Simulation summary

With HSE06 on r2SCAN geometries, we obtain for an O atom (bonded to 4 Zn; 1.81 Å from the defect) at an O vacancy holding two H (charge +2; as one H on metal and a hydroxyl; the missing O was bonded to 3 In and 1 Zn; nearest metals Zn at 1.9 Å, In at 2.2 Å, In at 2.2 Å, In at 2.7 Å and Zn at 3.3 Å) in amorphous In-Zn-O with In:Zn = 1:1 (remark: such values missed their lab check; a learned potential made the glass; the structure isn't a minimum in HSE06) an electric quadrupole coupling constant C_Q of the O-17 nucleus of 2.18 MHz. Calculations on the reaction O-H* + RuCp2 → O-Ru(C5H5)* + CpH (RuCp2 = bis(cyclopentadienyl)ruthenium) on amorphous SiO2 with 4.1 OH per nm² (1.45 nm² cell, gas at 10 Pa) with transition-state theory on HSE06-D3(BJ)//r2SCAN+rVV10 (remark: r2SCAN+rVV10 missed its lab check on sticking probabilities; one patch of a glass that a learned potential made; the adsorbed and transition states count from slightly different forms of the surface; the reference surface relaxed to a lower form; the slab has a lower form) yield an Arrhenius activation energy of the reaction from the adsorbed state at 250 °C of 1.77 eV and a log10 of the first-order rate constant for reaction of the adsorbed species, in s⁻¹, at 250 °C of -5.2. With DFT-PBEsol, we obtain for Cl segregant at the Σ11 (332)[1$\bar{1}$0] STGB in fcc Cu (one solute atom per 1.20 nm²) (remark: only its sign in r2SCAN was checked against measurements) a Rice-Wang strengthening energy per solute atom (positive = strengthening, negative = embrittling), solute left at its as-cleaved site of -1.86 eV. With transition-state theory on optB88-vdW//r2SCAN+rVV10, we obtain for the reaction Ru(C6H6)(chd) → Ru(chd)* + C6H6* (Ru(C6H6)(chd) = (benzene)(1,3-cyclohexadiene)ruthenium) at a full inhibitor layer of acetylacetone (enol) (bound by Hacac → C5H7O2* + ½ H2; 2.5 per nm²) on bare Ru(0001) (1.57 nm² cell, gas at 10 Pa) (remark: not checked against measurements; an upper limit; from a constrained structure, not a true saddle; the inhibitors move aside, over an unknown barrier; the true top may be higher; with estimated vibrations) a log10 of the first-order rate constant for reaction of the adsorbed species, in s⁻¹, at 250 °C of -10.5. With B2GP-PLYP-D3(BJ)//ωB97X-D3(BJ), we obtain for the gas-phase reaction e + RhHF$_2$ → RhHF + F⁺ + 2e (remark: not checked against measurements) a thermochemical threshold at 0 K of 21.23 eV. With DFT (r2SCAN), we obtain for an Zr atom inserted into amorphous Ta$_2$N (relaxed from the largest voids, mean over sites) (remark: not checked against measurements; a learned potential made the glass; the glass settled further at some sites) a solution energy relative to bulk Zr of -0.66 eV. Calculations on Mg on Si's site in diamond cubic Si (Fd-3m) (charge +1, spin 3/2, about Td symmetry, nucleus: Si with 3 Si at 2.33 Å and 1 Mg at 2.59 Å, 2.59 Å from the atom with the most spin, mean of 4 alike) with r2SCAN on HSE06 geometries (remark: a mean over unlike nuclei or directions; the isotropic part lacks core polarization) yield an isotropic hyperfine interaction with the ²⁹Si nucleus of -23.9 MHz and an A$_{dip}$(²⁹Si) (A∥ = A$_{iso}$ + 2A_dip) of -11.4 MHz. With HSE06 on r2SCAN geometries (VASP), we obtain for substitutional N solute on the Ge site at a coherent (111) twin boundary in Ge (Fd$\bar{3}$m, no. 227) (charge +1) (remark: not checked against measurements) a ΔE$_{seg}$ (site adjacent to the fault plane, nearest position, negative = segregation favored) of -0.024 eV and an E$_{seg}$ at the most stable site near the fault, negative for binding of -0.036 eV.